{"compound": "SrSn3O2F10", "space_group": "C2/m", "method": "r2SCAN with independent particles and HSE06's gap, at long wavelengths", "long-wave birefringence by independent particles": 0.040, "long-wave refractive index by independent particles": 1.53}
{"compound": "In3VO6", "space_group": "R-3", "method": "r2SCAN+U with independent particles and r2SCAN+U's gap, at long wavelengths", "long-wave birefringence by independent particles": 0.058, "long-wave refractive index by independent particles": 2.16}
{"compound": "icosahedral boron arsenide (B6As)", "method": "r2SCAN+rVV10 with independent particles and HSE06's gap, at long wavelengths", "long-wave birefringence by independent particles": 0.076, "long-wave refractive index by independent particles": 2.69}
{"compound": "AgAlTe2", "space_group": "I-42d", "method": "r2SCAN with independent particles and HSE06's gap, at long wavelengths", "long-wave birefringence by independent particles": 0.028, "long-wave refractive index by independent particles": 2.70}
{"compound": "spinel CdFe2O4", "space_group": "Fd-3m", "measured": "refractive index 2.39 (at 589 nm)", "method": "r2SCAN+U with independent particles and r2SCAN+U's gap, at long wavelengths", "long-wave birefringence by independent particles": 0.003, "long-wave refractive index by independent particles": 2.31}
{"compound": "KScGe2O6", "space_group": "C2/c", "method": "r2SCAN with independent particles and HSE06's gap, at long wavelengths", "long-wave birefringence by independent particles": 0.049, "long-wave refractive index by independent particles": 1.76}
{"compound": "α-BaZn2As2", "space_group": "Pnma", "method": "r2SCAN+rVV10 with independent particles and HSE06's gap, at long wavelengths", "long-wave birefringence by independent particles": 0.120, "long-wave refractive index by independent particles": 3.46}
{"compound": "Zr3N4", "space_group": "Pnma", "measured": "Zr3N4 (phase not stated): refractive index 3.2", "method": "r2SCAN with independent particles and HSE06's gap, at long wavelengths", "long-wave birefringence by independent particles": 0.147, "long-wave refractive index by independent particles": 2.97}
{"compound": "Ca3AlAs3", "space_group": "Pnma", "method": "r2SCAN+rVV10 with independent particles and HSE06's gap, at long wavelengths", "long-wave birefringence by independent particles": 0.026, "long-wave refractive index by independent particles": 2.92}
{"compound": "Sr(N3)2", "space_group": "Fddd", "method": "r2SCAN with independent particles and HSE06's gap, at long wavelengths", "long-wave birefringence by independent particles": 0.602, "long-wave refractive index by independent particles": 1.84}
{"compound": "SnVO4", "space_group": "Cmmm", "method": "r2SCAN+U with independent particles and r2SCAN+U's gap, at long wavelengths", "long-wave birefringence by independent particles": 0.287, "long-wave refractive index by independent particles": 2.47}
{"compound": "double perovskite NiMnIn2O6", "method": "r2SCAN+rVV10 with independent particles and HSE06's gap, at long wavelengths", "long-wave birefringence by independent particles": 0.042, "long-wave refractive index by independent particles": 2.39}